PBE run on Mo₂HfN₃ (P-6m2) finished: calculated band-gap energy = 0.00 eV
PW91 run on SnTiBa₂O₆ (P4/mmm), on the lattice of Sr2TiSnO6 finished: calculated band-gap energy = 2.10 eV
PBE0@PBE run on Al₃YN₄ (P3m1) finished: calculated band-gap energy = 4.15 eV
PBE+D3(BJ) run on TiWS₂Se₂ (P3m1) finished: calculated band-gap energy = 0.00 eV
LDA run on PbBi (R-3m) finished: calculated band-gap energy = 0.00 eV
r2SCAN run on HgCdSTe (P3m1), +1.6% biaxial strain in the (0001) plane, other dimensions held finished: calculated band-gap energy = 0.00 eV
GFN1-xTB (tight binding) run on Y₃Si₆N₁₁ (P4bm), +1.5% biaxial strain in the (001) plane finished: calculated band-gap energy = 0.50 eV
PBE run on Be₂CaCS (P3m1), +3.6% biaxial strain in the (0001) plane finished: calculated band-gap energy = 1.38 eV
GLLB-SC run on CdI2-type hafnium diselenide, -1.6% biaxial strain in the (0001) plane finished: calculated band-gap energy = 0.57 eV [expt.: unstrained HfSe2 (P-3m1): band gap 1.13 eV]
HSE06 run on ZrSiO4 (I41/a), on the lattice of ZrGeO4 finished: calculated band-gap energy = 5.76 eV [expt.: unstrained ZrSiO4 (body-centred tetragonal, I41/amd): band gap 6.5 eV (approximate)]
PBEsol run on VMo2N3 (P-6m2), +2.4% biaxial strain in the (11-20) plane, other dimensions held finished: calculated band-gap energy = 0.00 eV
PBEsol run on Zn₅V₄ (I4/mmm), -1.6% biaxial strain in the (001) plane finished: calculated band-gap energy = 0.00 eV
HSE06@PBE run on Ge3Br2I4 (P-3m1), -1% biaxial strain in the (0001) plane finished: calculated band-gap energy = 1.79 eV
GLLB-SC run on rutile titanium dioxide (P4₂/mnm) finished: calculated band-gap energy = 3.87 eV [expt.: band gap 3.0 eV (rutile)]
PBEsol run on ZrHfSnBaO₆ (I-4) finished: calculated band-gap energy = 2.64 eV
LDA run on Al₂ScYN₄ (P2/m), -1.5% biaxial strain in the (001) plane finished: calculated band-gap energy = 0.39 eV
HSE06 run on SnZnSc₂O₆ (P-6m2), at 8 GPa finished: calculated band-gap energy = 1.61 eV
PBEsol run on LuCuNBr (P3m1), on the lattice of LuCuNI finished: calculated band-gap energy = 1.44 eV
PBE run on PtCo7Ge7Si (Cm) finished: calculated band-gap energy = 0.00 eV
PBEsol run on 2H-gallium arsenide finished: calculated band-gap energy = 0.43 eV [expt.: GaAs (phase not stated): band gap 1.4 eV (n+ layer, rounded value)]
HSE06 run on YLaSb₂ (P4/mmm) finished: calculated band-gap energy = 0.00 eV
PBE0@PBE run on magnesium telluride (MgTe) (F-43m), at 3 GPa finished: calculated band-gap energy = 4.11 eV [expt.: MgTe (zincblende, F-43m) at ambient pressure: band gap 3.4 eV (direct, low temperature)]
r2SCAN run on TaBiSn₂O₆ (Pmm2) finished: calculated band-gap energy = 1.87 eV
LAK run on PdSe (P63/mmc) finished: calculated band-gap energy = 0.00 eV [expt.: PdSe (P42/m): band gap 0.2 eV (thermal gap)]
PW91 run on Ta2Nb3MoC6 (P3m1) finished: calculated band-gap energy = 0.00 eV
PBEsol run on Nb₂Te₅ (Cmmm) finished: calculated band-gap energy = 0.00 eV
HSE06 run on Ga₂PbTe₄ (I-4m2) finished: calculated band-gap energy = 0.00 eV
r2SCAN run on 4H-silicon carbide, -2.4% biaxial strain in the (0001) plane, other dimensions held finished: calculated band-gap energy = 2.45 eV [expt.: unstrained SiC (4H, P63mc): band gap 3.26 eV (indirect)]
LDA run on SnCdGe₂O₇ (C2), +2% uniaxial strain along [100] finished: calculated band-gap energy = 1.83 eV
RPBE run on PtRhCo2 (R-3m) finished: calculated band-gap energy = 0.00 eV
r2SCAN+rVV10 run on WVN₂ (Imm2), +0.8% uniaxial strain along [001] finished: calculated band-gap energy = 0.00 eV
r2SCAN run on TlAu₂Y (Fm-3m), at 1.5 GPa finished: calculated band-gap energy = 0.00 eV